Calculated properties

According to HSE06 on r2SCAN geometries, ZnO (P63mc) with Sb on 2.08% of the Zn sites (8.8×10²⁰ cm⁻³) (periodic array of neutral dopants, at the undoped r2SCAN lattice, site symmetry 3m, no spin-orbit coupling) (remark: this method missed its lab check; another form is close in energy, and other methods may prefer it) has an optical effective mass along the c axis (undoped host, rigid bands, same electron concentration) of 0.408 mₑ and a conductivity effective mass perpendicular to c (pristine host, rigid-band model, same electron density) of 0.425 mₑ.